Calculated properties

According to DFT-PBEsol, Cu<sub>2</sub>CdSiS<sub>2</sub>Se<sub>2</sub> (Fmm2) has an isotropic aggregate V<sub>S</sub> of 2.347 km/s and a Debye temperature from elastic constants of 287.9 K.
According to DFT-PBEsol, AgAlSeTe (Cc) has an isotropic aggregate V<sub>S</sub> of 1.845 km/s and a Debye temperature from elastic constants of 206.4 K.
According to DFT-PBEsol, In<sub>3</sub>Al<sub>3</sub>PAs<sub>5</sub> (P3m1) has an isotropic aggregate V<sub>S</sub> of 2.646 km/s and a Debye temperature from elastic constants of 300.5 K.
According to DFT-HSE06, BaMnSb (P4/nmm) (remark: not the ground state) has an isotropic aggregate V<sub>S</sub> of 1.845 km/s and a Debye temperature from elastic constants of 195.3 K.
At the DFT-PBEsol level, Sc<sub>3</sub>AlGeO<sub>8</sub> (Cm) shows an isotropic aggregate V<sub>S</sub> of 3.682 km/s and a Debye temperature from elastic constants of 548.2 K.
According to vdW-DF-C09, Ca<sub>2</sub>CN<sub>2</sub>I<sub>2</sub> (C2/m) has an isotropic aggregate V<sub>S</sub> of 1.727 km/s and a Debye temperature from elastic constants of 198.1 K.
According to PET-MAD-S 1.6 (machine-learned potential), Ga2AlB3N2As4 (Cm) has an isotropic aggregate V<sub>S</sub> of 3.967 km/s and a Debye temperature from elastic constants of 536.5 K.
According to PET-OMat-S (machine-learned potential), Ba<sub>4</sub>Ga<sub>3</sub>Si<sub>5</sub> (P3m1) has an isotropic aggregate V<sub>S</sub> of 2.708 km/s and a Debye temperature from elastic constants of 297.6 K.
At the DFT-PBEsol level, Sc<sub>4</sub>Ga<sub>3</sub>N<sub>7</sub> (Immm) shows an isotropic aggregate V<sub>S</sub> of 4.541 km/s and a Debye temperature from elastic constants of 688.6 K.
According to DFT-PBEsol, Ga5PAs3Sb (Imm2) has an isotropic aggregate V<sub>S</sub> of 2.823 km/s and a Debye temperature from elastic constants of 326.9 K.
At the DFT-PBEsol level, NaAuPbSe<sub>2</sub> (P2/c) shows an isotropic aggregate V<sub>S</sub> of 1.266 km/s and a Debye temperature from elastic constants of 141.2 K.
According to revPBE0, orthorhombic Cd3SeSTe (C222_1) has an isotropic aggregate V<sub>S</sub> of 1.760 km/s and a Debye temperature from elastic constants of 188.7 K.
According to DFT-r2SCAN, SrMg5N2Sb2 (I4/mmm) has an isotropic aggregate V<sub>S</sub> of 3.675 km/s and a Debye temperature from elastic constants of 458.0 K.
According to MACE-MPA-0 (machine-learned potential), Rh6GaSn (Cmmm) has an isotropic aggregate V<sub>S</sub> of 2.631 km/s and a Debye temperature from elastic constants of 359.1 K.
According to DFT-PBEsol, ZrSc<sub>2</sub>Pt<sub>3</sub>Pd<sub>3</sub>In<sub>3</sub> (Imm2) has an isotropic aggregate V<sub>S</sub> of 1.825 km/s and a Debye temperature from elastic constants of 237.5 K.
At the PET-OMAD-S (machine-learned potential) level, CsZnInBr<sub>5</sub>Cl (P1) shows an isotropic aggregate V<sub>S</sub> of 1.215 km/s and a Debye temperature from elastic constants of 123.8 K.